compound & theory & result \\
\hline
Pb diffusion hop along the Ge–O–Sn path with Ge and Sn on Si⁴⁺ sites in a-SiO₂ (model A, across 18, ∠Si–O–Si = 132°) & HSE & formation energy referenced to the atom in crystalline Si 0.0854 eV; net energy change on hopping -1.11 eV \\
Si hopping along Si⁰-Sn(for Si²⁺)-O at a Si(001)/SiO2 interface, model A (entry 38: Si-Si 2.34 Å, Si-O-Si 143°) & PET-MAD (a learned potential) & formation energy referenced to the atom in crystalline Si 3.99 eV; net energy change on hopping -2.73 eV \\
Ge hopping along Si¹⁺-Pt(for O)-Si⁴⁺ at a Si(110)/SiO2 interface, model D (across 8: Si-O-Si 128°) & PET-MAD (a learned potential) & formation energy referenced to the atom in crystalline Si 3.69 eV; migration energy 0.177 eV \\
Si hopping along Si³⁺-O-C(for Si⁴⁺) at a Si(110)/SiO2 interface, model D (across 32: Si-O-Si 178°) at +4.0% strain & HSE & formation energy referenced to the atom in crystalline Si 2.48 eV; net energy change on hopping -1.67 eV \\